Nb2Co4Pt3 [P-3m1] / DFT-LDA (remark: doubtful) / spin-orbit-induced magnetic anisotropy energy (positive for an easy axis): -0.315 meV per atom / magnetocrystalline anisotropy energy density (positive for an easy axis): -3.872 MJ/m³ / orbital magnetic moment of the most magnetic element: 0.007 Bohr magnetons
LuScMn4C4 [F222], +2.4% biaxial strain in the (001) plane / r2SCAN meta-GGA / a-axis length: 6.351 Å / b: 8.286 Å / c: 8.402 Å / ρ: 7.326 g/cm3 / mean distance to the closest neighbouring atom: 2.007 Å / shortest C–X distance (X in the first shell): 1.884 Å
Ti4GeSSe9 [Cm], in the Sn4GeSSe9 lattice / r²SCAN+D3(BJ) / mean distance to the closest neighbouring atom: 2.490 Å / Ti-site bond length averaged over the 6 nearest neighbours: 2.589 Å
Al2SbBi [P-4m2] / DFT-LDA / C33: 76.04 GPa / C44: 35.36 GPa / Poisson's ratio (Voigt–Reuss–Hill average): 0.271 / polycrystalline P-wave velocity: 4.069 km/s / S-wave velocity of the polycrystalline material: 2.280 km/s / θ_D from elastic constants: 242.8 K
Fe3Al [Fm-3m], +1% biaxial strain in the (111) plane / r2SCAN meta-GGA / near-Fermi-level density of states (DOS, window half-width ≈ 0.2 eV): 0.889 states/eV per atom / average band velocity magnitude at E_F: 3.087 10⁵ m/s / spin polarisation of the electronic states near the Fermi level: -62.53 % / largest local magnetic moment (spin contribution): 2.681 Bohr magnetons [experiment: unstrained Fe3Al (Fm-3m): ordered moment 1.46 μB (for Fe, Fe II site, average)]
Mo3AgO8 [C2/m] / GGA-PBEsol (remark: doubtful) / average volume per atom: 24.8 Å³ per atom
Pb2AlTaO6 [P4/mmm], in the Pb2FeTaO6 lattice / r2SCAN meta-GGA / mean distance to the closest neighbouring atom: 2.128 Å / Al-site bond length averaged over the 6 nearest neighbours: 2.002 Å
LiNa2F6 [P321] / LAK (remark: doubtful: it includes the strain energy of another functional's geometry) / E_form: -1.79 eV per atom
Sc3TeS2 [P-3m1], -0.75% (0001) biaxial strain / r²SCAN+D3(BJ) / lattice strain Δd/d_0 of the (0001) planes: 0.556 %
TiPt3Al5 [Imm2] / PET-OMAD-S (machine-learned potential) / incompressibility: 134 GPa
cubic perovskite BaNbO3 [Pm-3m], +1% biaxial strain in the (110) plane / r2SCAN meta-GGA / ρ: 6.627 g/cm3 / mean distance to the closest neighbouring atom: 2.220 Å / shortest Nb–X distance (X in the first shell): 2.052 Å / d_max from Nb to its first coordination shell: 2.070 Å / lattice strain Δd/d_0 of the (110) planes: -0.812 %
C4H3F2N [Pbca], external pressure of 1 GPa / vdW-DF3-opt1 / electron band mass: 0.65 m_e